Computed values

When the SrNi2Pt3 (11-21) surface [P6/mmm, hexagonal] is calculated with DFT (r2SCAN), the surface energy is 1.64 J/m². When the (201) surface of Ba2ZnGe2O7 [P-421m] is calculated with DFT (r2SCAN), the surface energy is 0.85 J/m². When the (112) surface of Lu4Hf3O12 [P-1] is calculated with DFT (r2SCAN), the surface energy is 1.03 J/m². We ran DFT (r2SCAN) on the SnGe4O9 (20-1) surface [C2, monoclinic] and found that its surface energy is 1.09 J/m². When the L12 ZrAl3 (221) surface [Pm-3m, cubic] is calculated with DFT (r2SCAN), the surface energy is 1.40 J/m². We ran r2SCAN+rVV10 on the (201) surface of NaAgTe [Pnma] and found that its surface energy is 0.49 J/m². When the Sc2Ir5ZnB2 (100) surface [P4/mbm, tetragonal] is calculated with DFT (r2SCAN), the surface energy is 2.56 J/m². We ran DFT (r2SCAN) on the (213) surface of Ni2O(PO4) [I41/amd] and found that its surface energy is 1.32 J/m².